Q: What does DFT-PBEsol give for hexagonal ZnNb$_4$C$_2$S [P$\bar{6}$m2] (remark: without LO-TO splitting)?
A: The maximum zone-center phonon frequency (no LO-TO splitting) is 661 1/cm.

Q: What does DFT-PBEsol give for trigonal CdLiKS$_2$ [P3m1] (remark: without LO-TO splitting)?
A: The maximum zone-center phonon frequency (no LO-TO splitting) is 343 1/cm.

Q: What does DFT-r2SCAN give for orthorhombic ordered Zn$_{0.75}$Cd$_{0.25}$Te [Amm2]?
A: The average distance between Cd and its 4 nearest neighbours is 2.804 Å.

Task: estimate the HISS result for monoclinic Ga$_4$SiO$_8$ [C2/m] (+4.5% (001) biaxial strain, out-of-plane dimension fixed).
Answer: theoretical minimum direct energy gap 4.886 eV

Q: What does DFT-r2SCAN give for trigonal ordered Ga$_{0.25}$Al$_{0.75}$N [P3m1] ([0001] axis strained by +2.4%, remaining dimensions unchanged)?
A: The elastic strain energy is 7.293 meV atom⁻¹ and the axial stress under uniaxial loading (tensile positive) is 9.346 GPa.

Task: estimate the DFT-PBEsol result for double perovskite strontium aluminum tantalate (uniaxial strain ε = +2.4% along [001]).
Answer: elastic strain energy 4.845 meV atom⁻¹ and axial stress under uniaxial loading (tensile positive) 5.480 GPa

Q: What does PET-OMAD-S (machine-learned potential) give for rhombohedral Ga$_3$In$_2$As$_4$Sb [R3m]?
A: The enthalpy of formation is -0.2 eV/atom.

Task: estimate the DFT-r2SCAN result for tetragonal Mo$_2$Ta$_2$GeSi [P4mm].
Answer: average volume per atom 16 Å³/atom

Q: What does DFT-PBEsol give for hexagonal AlGaScN$_3$ [P6$_3$mc]?
A: The elastic stiffness c13 is 115.1 GPa, the elastic stiffness c33 is 275.6 GPa, the elastic stiffness c44 is 58.95 GPa, the ν$_H$ is 0.313, the longitudinal sound velocity v$_l$ (polycrystalline) is 7.986 km s⁻¹ and the v$_t$ (polycrystal) is 4.165 km s⁻¹.

Task: estimate the DFT-PBEsol result for cubic Lu$_3$MgN [Pm$\bar{3}$m].
Answer: average volume per atom 21 Å³/atom

Q: What does SevenNet-0 (machine-learned potential) give for hexagonal zirconium monogermanide [P6$_3$/mmc] (remark: doubtful: it relaxed to a cell whose proportions differ from the given one's by over 8%)?
A: The enthalpy of formation is -0.7 eV/atom.

Q: What does N12 give for tetragonal CdNi$_6$Nb [P4/mmm]?
A: The enthalpy of formation is -0.2 eV/atom.

Task: estimate the N12 result for weberite-type TaLa$_3$O$_7$ (uniaxial strain ε = -0.5% along [100]).
Answer: elastic strain energy 0.232 meV atom⁻¹ and axial stress under uniaxial loading (tensile positive) -0.896 GPa

Q: What does DFT-PBEsol give for orthorhombic RhLaSi$_3$ [Fmm2]?
A: The DOS within ~0.4 eV of E$_F$ is 0.338 states/eV per atom and the highest phonon frequency at q = 0 for the cell used in the calculation is 408.0 1/cm.

Q: What does WC give for Mg2LaNbO6 [I4/m] (remark: doubtful)?
A: The harmonic mean of the directional hole effective masses is 1.342 m_0.

Task: estimate the DFT-HSE06 result for CrB-type scandium monosilicide [Cmcm] (uniaxial strain ε = -3% along [010]).
Answer: theoretical band gap 0.0 eV
In experiments on unstrained ScSi (Cmcm), the band gap is 0 eV (metallic, no gap).

Task: estimate the DFT-PBEsol result for tetragonal HfGd$_3$O [P$\bar{4}$m2].
Answer: bulk modulus B 82 GPa

Q: What does DFT-HSE06 give for hexagonal GaKSi [P6$_3$/mmc]?
A: The theoretical band gap is 0.7 eV.

Q: What does PET-OMat-S+D3(BJ) (machine-learned potential) give for monoclinic GaInSe$_2$I$_2$ [Cm] (-0.75% (010) biaxial strain)?
A: The lowest optical-branch frequency at the BZ center (negative for an imaginary mode) is 26.89 1/cm.

Task: estimate the DFT-HSE06 result for AgZn2InSe4 [I-42m] (-4.5% biaxial strain in the (001) plane).
Answer: out-of-plane strain normal to (001) 5.526 %

Task: estimate the HSE12s+SOC result for SrCaAu2Ga2 [P-3m1].
Answer: lowest optical-branch frequency at the BZ center (negative for an imaginary mode) 54.37 1/cm

Task: estimate the DFT-PBEsol result for monoclinic calcium metatantalate [C2/m].
Answer: polycrystalline shear modulus in the Voigt-Reuss-Hill approximation 53.81 GPa, modulus of elasticity (Hill average) 137.7 GPa, ν$_H$ 0.280, longitudinal sound velocity v$_l$ (polycrystalline) 5.113 km s⁻¹ and v$_t$ (polycrystal) 2.829 km s⁻¹

Q: What does DFT-HSE06 give for monoclinic ordered Ba$_{0.5}$Ca$_{0.5}$N$_2$ [C2]?
A: The average volume per atom is 16 Å³/atom.

Q: What does HSE06+BSE give for trigonal Be$_6$S$_5$O [P31m] (+0.8% (0001) biaxial strain)?
A: The refractive index n at 589 nm with electron-hole interaction is 2.422.